Simulation summary

1. SnGaSr (No. 194), wavelength: 633, thickness: 10: r²SCAN+rVV10, from the optical spectrum free-carrier plasma energy 1.89 eV
2. AuRbC4 (No. 191), wavelength: 1064, thickness: 10: PBE, from the optical spectrum free-carrier plasma energy 3.41 eV
3. Al3Cu6Sr2Ba (No. 164), wavelength: 555, thickness: 10: PBEsol, from the optical spectrum free-carrier plasma energy 5.23 eV
4. AlNaSi3 (No. 107), wavelength: 300, thickness: 10: PBEsol, from the optical spectrum free-carrier plasma energy 6.78 eV
5. Ga2Pd2Ca (No. 139), wavelength: 633, thickness: 10: PBE, from the optical spectrum free-carrier plasma energy 5.00 eV
6. GaCaLi (No. 62): r²SCAN, from the optical spectrum free-carrier plasma energy 2.26 eV
7. Pt4Pd3Ir3H2 (No. 166): r²SCAN, from the optical spectrum free-carrier plasma energy 6.48 eV
8. ThSb (Pm-3m): r²SCAN, from the optical spectrum free-carrier plasma energy 3.57 eV
9. NiMoSi (No. 63): r²SCAN, from the optical spectrum free-carrier plasma energy 3.02 eV
10. Ag2Cs5Cl4 (No. 139): r²SCAN, from the optical spectrum free-carrier plasma energy 2.54 eV
11. 3R-Ta2CS2 (No. 166): r²SCAN, from the optical spectrum free-carrier plasma energy 2.21 eV
12. Bi5Hg2Li3Na2 (No. 156): r²SCAN+rVV10, from the optical spectrum free-carrier plasma energy 1.89 eV
13. Li2CaMg2Cd5 (P4/mmm), wavelength: 300, thickness: 10: PBEsol, from the optical spectrum free-carrier plasma energy 6.45 eV
14. Sn3Au2Mg3 (No. 44): r²SCAN, from the optical spectrum free-carrier plasma energy 5.48 eV
15. BaOsO3 (Pm-3m): r²SCAN, from the optical spectrum free-carrier plasma energy 4.08 eV
16. Pd3Ge (No. 55), wavelength: 800, thickness: 10: r²SCAN, from the optical spectrum free-carrier plasma energy 3.05 eV
17. NbSbS2 (No. 194): r²SCAN, from the optical spectrum free-carrier plasma energy 5.25 eV
18. Al6Au2Pt (No. 139): r²SCAN, from the optical spectrum free-carrier plasma energy 7.68 eV
19. Cd2Pd2Ba (No. 139): r²SCAN, from the optical spectrum free-carrier plasma energy 4.37 eV
20. Nb3HgS6 (No. 187), wavelength: 555, thickness: 200: PBEsol, from the optical spectrum free-carrier plasma energy 3.27 eV
21. RuY2Ge2 (No. 12), wavelength: 633, thickness: 10: r²SCAN, from the optical spectrum free-carrier plasma energy 2.03 eV
22. Cd2Mg2Sr (No. 139): r²SCAN+rVV10, from the optical spectrum free-carrier plasma energy 6.49 eV
23. Hg2MgSr (No. 123): r²SCAN, from the optical spectrum free-carrier plasma energy 5.97 eV
24. AcTe3S (No. 11): r²SCAN+rVV10, from the optical spectrum free-carrier plasma energy 5.73 eV
25. SrSb (No. 194): r²SCAN, from the optical spectrum free-carrier plasma energy 4.28 eV
26. NaTe (P63/mmc): r²SCAN+rVV10, from the optical spectrum free-carrier plasma energy 5.33 eV
27. Mg2Pt3CuBi3 (P3m1): r²SCAN+rVV10, from the optical spectrum free-carrier plasma energy 5.23 eV
28. Ga3Mg5 (No. 140): r²SCAN, from the optical spectrum free-carrier plasma energy 5.35 eV
29. MoNbIn2S4 (No. 187), wavelength: 633, thickness: 10: r²SCAN, from the optical spectrum free-carrier plasma energy 3.99 eV
30. Heusler Ni2LiGe (No. 225): r²SCAN, from the optical spectrum free-carrier plasma energy 6.51 eV
31. SnPdLi2 (No. 225): r²SCAN, from the optical spectrum free-carrier plasma energy 7.62 eV
32. Zr4AlN5 (No. 156): r²SCAN, from the optical spectrum free-carrier plasma energy 4.41 eV